DFT results

La4Tl3 in R-3
functional: PET-MAD-S 1.6 (machine-learned potential)
bulk modulus: 46 GPa

monoclinic CuYS₂ in #12, in the YCuSe₂ lattice
functional: PBEsol
bulk modulus: 39 GPa

trigonal ordered Al₀.₇₅Ga₀.₂₅SF in #156
functional: rVV10
bulk modulus: 36 GPa

monoclinic VOI in #13
functional: rVV10
bulk modulus: 45 GPa